First-principles data

Compound & Symmetry & Case & Functional & Remark & Equilibrium activation energy of diffusion by vacancies, from its most stable site [eV] \\
\hline
Ru (ruthenium metal) & P63/mmc, no. 194 & Os in solid solution & DFT-r2SCAN & this method missed its lab check on differences between solutes & 5.49 \\